Simulation summary

* tetragonal BaNb₄O₆ [P4/mmm], hydrogen substitutional on oxygen (6-fold site), 1 out of 24: r2SCAN+D3(BJ) N(E) within ~0.4 eV of E_F 0.221 states/eV per atom
* rhombohedral MgZnIn₄O₈ [R3m], neutral oxygen-site vacancy (next to 2 In, 1 Mg and 1 Zn), vs. pure elements, 28 atoms/cell: r2SCAN+D3(BJ)-ATM formation energy E_f 4.65 eV